Calculated properties

rutile MgF2 (P42/mnm), (110) surface, 16.4 Å film
functional: GGA-PBEsol
ionization potential (IP): 8.85 eV

η-Ta2N3
functional: GGA-PBEsol
near-Fermi-level density of states (DOS, window half-width ≈ 0.4 eV): 0.280 states/eV per atom

monoclinic Sr4P2ClBr (P2/m)
functional: GGA-PBEsol
B0: 33 GPa

orthorhombic IrPTe (Pca2_1)
functional: HSE
atomic volume: 18.3 Å³/atom

rhombohedral Sn2Ni3 (R-3m), (10-11) surface, film thickness 17.6 Å
functional: HISS
theoretical electronic band gap: 0.00 eV

cubic ZnPdRhY (F-43m), (110) surface, film thickness 9.1 Å
functional: GGA-PBEsol
remark: doubtful
near-Fermi-level density of states (DOS, window half-width ≈ 0.2 eV): 0.482 states/eV per atom

SrMg5In2 (Immm), (010) surface, 4.3 Å film
functional: r²SCAN+D3(BJ)
vacuum work function: 3.25 eV

monoclinic SnGe7Te4 (Cm)
functional: MACE-MPA-0 (machine-learned potential)
remark: doubtful: it includes the strain energy of another functional's geometry
formation energy per atom: 0.01 eV atom⁻¹

orthorhombic CrMo3C4 (Imm2)
functional: r²SCAN
atomic volume: 9.9 Å³/atom

tetragonal BiAgMg (P4/nmm)
functional: MS0
near-Fermi-level density of states (DOS, window half-width ≈ 0.4 eV): 0.220 states/eV per atom

GdMn2Si2 (I4/mmm), (100) surface, 3.9 Å film
functional: HSE03
near-Fermi-level density of states (DOS, window half-width ≈ 0.2 eV): 0.518 states/eV per atom
spin polarization near the Fermi level: 33.02 %
maximum site-projected spin moment: 7.166 μB

Sr2ZnO3 (C2/c)
functional: GGA-PBEsol
atomic volume: 14.8 Å³/atom

Ba2RuN2 (I4/mmm), Lu substituting for Ba, 1 in 10
functional: r²SCAN+D3(BJ)-ATM
theoretical gap between the highest occupied and lowest unoccupied levels: 0.000 eV

rhombohedral NbZrPb2O6 (R3m)
functional: r²SCAN+SOC
near-Fermi-level density of states (DOS, window half-width ≈ 0.4 eV): 0.455 states/eV per atom

rhombohedral Cu3Ni3Ti2 (R32)
functional: EAM (force field)
B0: 106 GPa

rhombohedral ScKS2 (R-3m), P atom occupying a S lattice site, 1 in every 14 substituted
functional: GGA-PBEsol
remark: doubtful: the moment doesn't fit the electron count, so bands are partly filled on this k-mesh
total spin magnetic moment of the cell: 0.556 μB
maximum site-projected spin moment: 0.215 μB

monoclinic Ge4Si3 (Cm), In atom occupying a Ge lattice site (site 6 of 8), 1 in every 24 substituted
functional: GGA-PBEsol
remark: doubtful
ΔE_sub: 0.79 eV

orthorhombic PtCaP (Pmc2_1), (110) surface, film thickness 7.7 Å
functional: HSE
EA: 3.24 eV

Ni2Cu7 (P-31m)
functional: GGA-PBEsol
formation energy per atom: 0.00 eV atom⁻¹

tetragonal Pt2LuSi2 (P4/nmm), Y atom occupying a Lu lattice site, 1 in every 8 substituted
functional: r²SCAN+SOC
ΔE_sub: -0.44 eV

RhAsS (P213), (110) surface, 4.1 Å film
functional: GGA-PBEsol
EA: 5.01 eV

tetragonal InNb5 (P4/mmm), neutral In vacancy, 24 atoms per supercell
functional: HSE
near-Fermi-level density of states (DOS, window half-width ≈ 0.4 eV): 0.736 states/eV per atom

tetragonal Ir2LaMg4 (P4_2/mnm), (100) surface, film thickness 8.4 Å
functional: HSE
remark: doubtful: it includes the strain energy of another functional's geometry
E_surf: 1.31 J/m^2

tetragonal In2Mg4N (I4_1/amd), (110) surface, film thickness 6.2 Å
functional: LDA
near-Fermi-level density of states (DOS, window half-width ≈ 0.2 eV): 0.424 states/eV per atom

Y2PtSi (P21/m)
functional: PET-OMAD-S (machine-learned potential)
lowest zone-center optical phonon frequency (negative if imaginary): 68.14 cm-1

cubic Au3RhMn4Sb4 (P-43m)
functional: BEEF-vdW
remark: doubtful
spin polarization near the Fermi level: 38.24 %

Fe3Si (Fm-3m), Pt substituting for Fe (next to 4 Fe and 4 Si), 1 in 24
functional: MACE-MPA-0 (machine-learned potential)
ΔE_sub: 0.01 eV

monoclinic V3BaO8 (P2_1/m), S atom occupying an O lattice site (site 3 of 6), 1 in every 32 substituted
functional: GGA-PBEsol
total spin magnetic moment of the cell: 4 μB
maximum site-projected spin moment: 0.607 μB

tetragonal In2Ti4Hf2C (I4/mmm), (101) surface, film thickness 14.7 Å
functional: GGA-PBEsol
remark: doubtful: the cells may differ in a second way, such as a distortion that only some of them made, so their differences needn't come from the stated change
E_surf: 1.78 J/m^2

rhombohedral Nb2Ta2HfC5 (R-3m), neutral Nb vacancy, 40-atom simulation cell, with respect to the elemental phases
functional: OFR2
remark: doubtful: it includes the strain energy of another functional's geometry
formation energy E_f: 5.45 eV

tetragonal Bi2AuCa (P4/nmm), neutral Bi-on-Au antisite defect, 32-atom simulation cell, with respect to the elemental phases
functional: r²SCAN
formation energy E_f: 0.92 eV

Nowotny–Juza MgLiAs
functional: GGA-PBEsol
a-axis lattice constant: 6.153 Å
density: 3.027 g cm⁻³
mean nearest-neighbour (NN) spacing: 2.664 Å
mean bond length at the As site for 8-fold coordination: 2.664 Å
measured: a = 6.19 Å (C1_b)